crystal & symmetry & system & functional & remark & result \\
\hline
gas-phase ligand-exchange reaction Ni(CH2CHCH2)2 + AlH3 → NiH(CH2CHCH2) + AlH2(CH2CHCH2) & - & - & transition-state theory with Eckart tunneling on CCSD(T)//ωB97X-D3(BJ) & not checked against measurements; in ωB97M-V at 300 °C it's limited by the products' separation, so only an upper bound; a large T1 diagnostic; overstated, as the saddle lies below the reactants; the pair may be trapped as a complex; its basis overbinds saddles with such heavy atoms, so the barrier is probably too low & log10 k_HPL at 100 °C (k in cm³/molecule/s) -26.4; log10 k_HPL at 200 °C (k in cm³/molecule/s) -22.2; log10 k_HPL at 300 °C (k in cm³/molecule/s) -19.4; log10 k_HPL at 400 °C (k in cm³/molecule/s) -17.5 \\
C2H4 on Rh(211) & - & A = 1.07 nm² & r2SCAN+rVV10//rev-vdW-DF2 & a forced packing, past saturation; the slab's lower magnetic state isn't used & integral adsorption energy per adsorbate at 7.5 nm⁻² (negative if bound) -1.03 eV \\
the gas-phase reaction ZnH(NEt2) → Zn + HNEt2 & - & - & transition-state theory on ωB97M-V//PBE0-D3(BJ) & not checked against measurements; spin-contaminated & log10[k∞(200 °C)/s⁻¹] -16.1; log10[k∞(300 °C)/s⁻¹] -10.9; log10[k∞(400 °C)/s⁻¹] -7.3 \\
amorphous multicomponent oxide with In, Ga and Zn cations in a mole ratio of 4:1:1 & - & In atom (bonded to 5 O; 3.99 Å from the defect) at an O vacancy holding one H (charge -1; as H on metal; the missing O was bonded to 2 In, 1 Ga and 1 Zn; nearest metals Zn at 1.8 Å, In at 1.8 Å, Zn at 2.5 Å, In at 2.7 Å and In at 3.5 Å) & HSE06 on r2SCAN geometries & such values missed their lab check, which had only other elements; a learned potential made the glass; it may ionize in a larger cell; metals trap two of the electrons, and in HSE06 such forms are almost never as stable as charge +1 & ¹¹⁵In C_Q -273 MHz \\
Ge & Fd-3m & 1/2[1-10](111) slip, on the shuffle plane, slip plane stretched equibiaxially by 2% & r²SCAN & not checked against measurements & unstable stacking fault energy γ_usf with relaxation only normal to the slip plane 1534 mJ/m²; normalised shear displacement at the peak of the γ-line, out-of-plane relaxation only 0.5; peak restoring shear stress from the GSFE curve, normal-only relaxation 12.95 GPa \\
amorphous HfO2 with 6.7 OH per nm² & - & reaction OH* + CF3C2H4SH → C3H4F3S* + H2O, 1.19 nm² cell & HSE06-D3(BJ)//r2SCAN+rVV10 & not checked against measurements; one patch of a glass that a learned potential made & ΔE_rxn (separated reactants → adsorbed products) -1.02 eV; reaction energy to the fully separated products, referenced to the separated reactants 0.48 eV; by-product desorption energy 1.50 eV \\
hydrogen interstitial (H_i) in the vicinity of the Si(001)–SiO2 interface (structural model 2) & - & bonded to 2 Si (charge +1) or 1 Si (charge -1), 7.3 Å into Si from interface 1 & HSE & one site in one model; its depth differs with its charge & total spin moment in charge state -1 0.00 μ_B; shortest bond distance from the H atom, to a neighbouring Si, charge state -1 1.713 Å; q_IAO(H), charge state -1 -0.25 e \\
a-Al2O3 with an OH site density of 7.2 sites/nm² & - & reaction SiMe2Cl2 → SiMe2Cl* + Cl* (SiMe2Cl2 = dichlorodimethylsilane), supercell area of 1.11 nm² & HSE06-D3(BJ)//r2SCAN+rVV10 & r2SCAN+rVV10 missed its lab check on barriers; a lower path may exist; one patch of a glass that a learned potential made; the slab has a lower form & activation energy Ea referenced to the adsorbed state 1.19 eV; ΔE‡ relative to the separated reactants 0.20 eV \\
zinc blende GeSi & - & chromium dopant on a germanium site, BTE-RTA, 300 K, ordered host, q = 0, spin moment 2 μB per defect, n_def = 1 × 10²⁰ cm⁻³ & r2SCAN + T-matrix and Boltzmann transport & this method missed its lab check; leaves out scattering by the defect's spin or reorientation; the real, disordered material conducts heat much less well & phonon frequency at 50% thermal conductivity accumulation 1.7 THz; phonon mean free path at 50% cumulative thermal conductivity 620 nm \\
disordered RuO2/Ru(0001) with 3.8 OH nm⁻², a stand-in for ruthenium's native oxide & - & reaction O-H* + SiMe2(NMe2)2 → O-SiMe2(NMe2)* + HNMe2 (SiMe2(NMe2)2 = bis(dimethylamino)dimethylsilane), 1.57 nm² slab cell, gas phase at 10 Pa & transition-state theory on rev-vdW-DF2//r2SCAN+rVV10 & this method missed its lab check on sticking probabilities; a higher saddle may lie on the way; includes a change of the surface's moments; includes a rearrangement of the surface; its electronic state is in doubt; one patch of a glass that a learned potential made; with estimated vibrations & Arrhenius Ea of the reaction from the adsorbed state at 250 °C 0.66 eV; log10[k(250 °C)/s⁻¹] for the adsorbed precursor state reacting 7.9 \\
self-trapped holes (a peroxide at charge +2) in amorphous In-Ga-Zn oxide (In:Ga:Zn = 3:2:1) & - & on atoms within a few Å of an O site at the top of the valence band, originally bonded to Zn at 1.90 Å, Ga at 1.90 Å, Zn at 1.97 Å, In at 2.18 Å & r²SCAN & a learned potential made the glass; not checked against measurements, and a related check on crystals missed; a single hole may be bound too weakly; one site in one model; includes a lasting rearrangement of the glass; the holes would rather be in the valence band & effective U of the defect 0.18 eV \\
α-cristobalite SiO2(101) surface with 4.9 single silanol groups per nm² & - & gain peak (mostly the antisymmetric Si-H stretch of SiH2 bonded to I and O) in the infrared difference spectrum (after less before, reacting groups only, field normal to the surface, 20 cm-1 line width) of the step O-H* + SiH2I2 → O-SiH2I* + HI, simulation cell of 1.6 nm² & r2SCAN+rVV10 & such values missed their lab check in r2SCAN+rVV10; the product may have lower forms & harmonic frequency 2277 1/cm \\
CO on beta-Si3N4 (0001) having 6.0 NH2/nm² plus 6.0 NH/nm² & - & associative (non-dissociative) adsorption at 0.67 nm⁻² & RPA@PBEsol//r2SCAN+rVV10 & not checked against measurements; at best metastable, as a reacted form is lower in r2SCAN+rVV10 & binding energy to the surface (negative if bound) -0.06 eV \\
bare Cu(100) & - & reaction MoOCl4 → MoOCl3* + Cl*, 1.01 nm² cell, gas at 10 Pa & transition-state theory on rev-vdW-DF2//r2SCAN+rVV10 & this method missed its lab check on sticking probabilities; an upper limit; no saddle was found & log10 of the reaction probability at 250 °C 0.0 \\
reaction Al(iPr-amd)* → Al* + iPr-amd* on Al/Ni-terminated NiAl(110) & - & iPr-amd: N,N'-diisopropylacetamidinate & RPBE//rev-vdW-DF2 & this method puts whole depositions too far uphill & reaction energy for separately adsorbed reactants and products 2.06 eV \\
gas-phase reaction Ru(EtCp)(dmpd) + NH3 → Ru(dmpd)(NH2) + EtCpH & - & dmpd: 2,4-dimethylpentadienyl & ωB97M(2)//PBE0-D3(BJ) & not checked against measurements & 298 K reaction enthalpy 274.1 kJ mol⁻¹ \\
(Ca, Ti)-codoped w-AlN with Ca on 16.7% and Ti on 16.7% of cation sites & - & (0001) layer biaxially strained by -3%, one quasi-random Al32Ca8Ti8N48 structure, one polar domain & r2SCAN+rVV10 & not checked against measurements & elastic stiffness constant C11 313 GPa; elastic stiffness constant C12 155 GPa; elastic stiffness constant C13 124 GPa; elastic stiffness constant C33 305 GPa; elastic stiffness constant C44 68 GPa \\
4H-SiC & - & fluorine-phosphorus pair (F_C–P_Si), 4H, charge state +1, S = 1/2, hexagonal Si and quasi-cubic C sites, approximately C1 symmetry & r2SCAN on HSE06 geometries & - & net spin magnetization summed over all C sites 0.21 electrons; net spin magnetization summed over all F sites 0.07 electrons; net spin magnetization summed over all P sites 0.08 electrons; net spin magnetization summed over all Si sites 0.64 electrons \\
Co(0001) slab with an adatom & - & reaction Co(PF3)2* + PF3(g) → Co(PF3)3* at the added Co atom (originally bonded to 3 Co), cell area 1.31 nm² & r2SCAN+rVV10 & not checked against measurements; a state may be metastable & reaction energy of ligand uptake -1.95 eV \\
α-GeSe & - & tin dopant on a germanium site & HSE & - & single stable charge state of the dopant 0.00 e \\
anatase TiO2 with 1 Zn_Ti + 1 Zn_i per 8 f.u. & - & space group P1, lowest-energy configuration sampled, fully relaxed at zero pressure, a ≤ b in the parent anatase frame, single domain, strain held fixed, 0 K & LDA & the same calculation in r2SCAN+rVV10 missed its lab check; the cell is polar, so this may be a frozen ferroelectric's response & smallest principal value of the zero-frequency dielectric tensor 24.6; intermediate principal value of the static permittivity tensor 46.1; highest principal value of the static permittivity tensor 59.1 \\
(10-14) facet of CoCl2 & - & reaction CoH* + Cl* + H2(g) → CoH2* + HCl(g) at a top Co atom (originally bonded to 5 Cl), cell area 1.49 nm² & RPBE//r2SCAN+rVV10 & not checked against measurements; a state may be metastable; another spin state is close in energy; includes a rearrangement of the surface & reaction energy of ligand uptake 0.35 eV \\
the reaction SiH2N(C(CH3)(NCH3))(CH3)* → Me-amd* + SiH2* on Ru/Si-terminated CsCl-type RuSi(110) & - & Me-amd: N,N'-dimethylacetamidinate & RPBE//rev-vdW-DF2 & not checked against measurements & reaction energy for separately adsorbed reactants and products 0.42 eV \\
gas-phase reaction SiH3(SH) → SiH2 + H2S & - & - & transition-state theory on CCSD(T)//PBE0-D3(BJ) & not checked against measurements; the saddle lies below the separated products & log10[k∞(200 °C)/s⁻¹] -15.7; log10[k∞(300 °C)/s⁻¹] -10.5; log10[k∞(400 °C)/s⁻¹] -6.9 \\